Calculated properties

Au3BaSi (P2_1/m) | DFT-r2SCAN | density of electronic states g(E) within roughly 0.4 eV on either side of the Fermi level: 0.359 states/eV per atom
Al6Au3Sr2 (P-62m) | vdW-DF2 | density of electronic states g(E) within roughly 0.4 eV on either side of the Fermi level: 0.432 states/eV per atom
1T-palladium ditelluride, iridium at the palladium position (Ir_Pd), x_Ir = 11.1% | DFT-HSE06 | density of electronic states g(E) within roughly 0.4 eV on either side of the Fermi level: 0.365 states/eV per atom
TaWMoP3 (Pmm2) | r2SCAN+D3(BJ)+SOC | density of electronic states g(E) within roughly 0.4 eV on either side of the Fermi level: 0.349 states/eV per atom
CuMgO2 (Cmme) | r2SCAN+SOC | density of electronic states g(E) within roughly 0.4 eV on either side of the Fermi level: 0.270 states/eV per atom
CaPd4P2 (P42/mnm), Sc substituting for Ca, 1 in 4 | DFT-HSE06 (remark: doubtful: it relaxed to a cell whose proportions differ from the given one's by over 8%) | density of electronic states g(E) within roughly 0.4 eV on either side of the Fermi level: 0.337 states/eV per atom
Hf3S5Te (P3m1), selenium at the tellurium position (Se_Te), substitution level 1/4 | HISS (remark: doubtful) | density of electronic states g(E) within roughly 0.4 eV on either side of the Fermi level: 0.086 states/eV per atom
ZrCoPt2 (P4/mmm), Ir substituting for Pt, 1 in 16 | DFT-PBEsol | density of electronic states g(E) within roughly 0.4 eV on either side of the Fermi level: 0.633 states/eV per atom | spin polarization near the Fermi level: -49.94 % | total magnetic moment per cell: 7.098 Bohr magnetons | highest spin magnetic moment among all atomic sites: 0.933 Bohr magnetons
In9Mg2Sr3 (C2/m), germanium at the indium position (Ge_In) (8-fold site), substitution level 1/18 | DFT-HSE06 | density of electronic states g(E) within roughly 0.4 eV on either side of the Fermi level: 0.336 states/eV per atom
CuNi5Ge2 (Pbam), silicon at the germanium position (Si_Ge), substitution level 1/8 | SOGGA11 | density of electronic states g(E) within roughly 0.4 eV on either side of the Fermi level: 0.522 states/eV per atom
Co2Si (Pnma) | DFT (LDA) | density of electronic states g(E) within roughly 0.4 eV on either side of the Fermi level: 0.989 states/eV per atom | highest spin magnetic moment among all atomic sites: 0.002 Bohr magnetons
Zr4Se3Te5 (Pm) | rVV10 | density of electronic states g(E) within roughly 0.4 eV on either side of the Fermi level: 0.311 states/eV per atom | Hill-averaged shear modulus GH: 18.98 GPa | modulus of elasticity (Hill average): 47.01 GPa | Voigt-Reuss-Hill Poisson ratio ν_VRH: 0.238
Ni3Pt4TiSi8 (Pm), cobalt at the platinum position (Co_Pt) (site 2 of 4), substitution level 1/8 | DFT-r2SCAN | density of electronic states g(E) within roughly 0.4 eV on either side of the Fermi level: 0.381 states/eV per atom
Sn3Pt12Sc (P4/mmm) | DFT-HSE06 | density of electronic states g(E) within roughly 0.4 eV on either side of the Fermi level: 0.346 states/eV per atom
AuCuLaGe2 (I-4m2) | r2SCAN+SOC | density of electronic states g(E) within roughly 0.4 eV on either side of the Fermi level: 0.266 states/eV per atom
W4NbTiN6 (Pmm2), carbon at the nitrogen position (C_N) (site 1 of 4), substitution level 1/12 | DFT-HSE06 | density of electronic states g(E) within roughly 0.4 eV on either side of the Fermi level: 0.315 states/eV per atom
Cu9Co4Ru (P-6m2), gold at the copper position (Au_Cu) (site 3 of 5), x_Au = 11.1% | optB86b-vdW | density of electronic states g(E) within roughly 0.4 eV on either side of the Fermi level: 0.881 states/eV per atom | spin polarization near the Fermi level: -46.73 % | total magnetic moment per cell: 5.745 Bohr magnetons | highest spin magnetic moment among all atomic sites: 1.544 Bohr magnetons
ζ′-SnAu5, gallium at the gold position (Ga_Au) (next to 9 Au and 3 Sn), substitution level 1/20 | HSE12 (remark: doubtful) | density of electronic states g(E) within roughly 0.4 eV on either side of the Fermi level: 0.208 states/eV per atom
La3YBi2Sb2 (Cmmm) | DFT-PBEsol | density of electronic states g(E) within roughly 0.4 eV on either side of the Fermi level: 0.197 states/eV per atom | enthalpy of mixing ΔH_mix from the Cmmm end members La3YSb4 and La3YBi4: 5.433 meV/atom
NaCl-type scandium monosulphide | WC | density of electronic states g(E) within roughly 0.4 eV on either side of the Fermi level: 0.535 states/eV per atom
BaPd4BiP2 (P4/mmm), Sb substituting for Bi, 1 in 4 | DFT-PBEsol | density of electronic states g(E) within roughly 0.4 eV on either side of the Fermi level: 0.634 states/eV per atom
AlIrMo4Nb2 (Pm), neutral aluminum vacancy defect (v_Al), 32-atom simulation cell | DFT-PBEsol | density of electronic states g(E) within roughly 0.4 eV on either side of the Fermi level: 1.008 states/eV per atom
In2Sr4N (I4_1/amd), calcium at the strontium position (Ca_Sr) (13-fold site), substitution level 1/16 | DFT-HSE06 | density of electronic states g(E) within roughly 0.4 eV on either side of the Fermi level: 0.338 states/eV per atom
ScPtAu (I4mm), Ti substituting for Sc, 20% Ti | DFT (LDA) | density of electronic states g(E) within roughly 0.4 eV on either side of the Fermi level: 0.474 states/eV per atom
Al3CuNb2 (P6_3/mmc) | DFT (LDA) | density of electronic states g(E) within roughly 0.4 eV on either side of the Fermi level: 0.372 states/eV per atom
In2ZrSc9 (P4/mmm), hafnium at the scandium position (Hf_Sc) (site 2 of 4), x_Hf = 11.1% | DFT-r2SCAN | density of electronic states g(E) within roughly 0.4 eV on either side of the Fermi level: 1.218 states/eV per atom
CaAuGa6 (P4/mmm) | DFT-PBEsol | density of electronic states g(E) within roughly 0.4 eV on either side of the Fermi level: 0.286 states/eV per atom
strontium mononitride (SrN) (C2/m) | DFT-r2SCAN | density of electronic states g(E) within roughly 0.4 eV on either side of the Fermi level: 0.449 states/eV per atom
Sn3InTi12 (Pmmm) | HSE12 | density of electronic states g(E) within roughly 0.4 eV on either side of the Fermi level: 1.037 states/eV per atom
Al3CuNi (P3m1) | SCAN+rVV10 | density of electronic states g(E) within roughly 0.4 eV on either side of the Fermi level: 0.196 states/eV per atom
Sn2SSeTe2 (C2/m) | r2SCAN+SOC | density of electronic states g(E) within roughly 0.4 eV on either side of the Fermi level: 0.233 states/eV per atom
CaSrBa2 (Cm) | DFT-PBEsol | density of electronic states g(E) within roughly 0.4 eV on either side of the Fermi level: 1.480 states/eV per atom